Simulation summary

[r²SCAN] Ag13Au2 [P-1]: states at Fermi level with spin-orbit coupling = 0.25 per eV per atom
[r²SCAN] YbTl3 [Pm-3m]: colour CIELAB (L*) = 93, colour CIELAB (a*) = 0.00, colour CIELAB (b*) = 5, colour CIELAB (C*) = 5
[r²SCAN] Ba3Ta2O8 [R-3m]: distance to the next valence band = 0.00 eV
[r²SCAN+rVV10] KGaI2 [Cm]: mean Bader charge (K) = 0.82 e, mean Bader charge (Ga) = 0.55 e, mean Bader charge (I) = -0.68 e
[HSE06] YCrWO6 [P-31c]: sizes of the largest moments within atomic spheres (Cr) = 2.45 μB
[HSE06] La2NiInO6 [P21/c]: sizes of the largest moments within atomic spheres (Ni) = 0.94 μB
[r²SCAN] Ni6GaSn [P-6m2]: shear modulus = 78.6 GPa, Young's modulus = 207 GPa, Poisson ratio = 0.32, density = 9.47 g/cm³, hydrostatic bulk modulus = 190 GPa, universal anisotropy index = 0.17
[r²SCAN+rVV10] Sc3Te4 [Pbam]: electrons per atom (filled shells, Sc 3d) = 1.8, band centre from the Fermi level (filled shells, Sc 3d) = -2.93 eV, electrons per atom (filled shells, Te 5s) = 1.8, band centre from the Fermi level (filled shells, Te 5s) = -11.81 eV, electrons per atom (filled shells, Te 5p) = 4.6, band centre from the Fermi level (filled shells, Te 5p) = -3.42 eV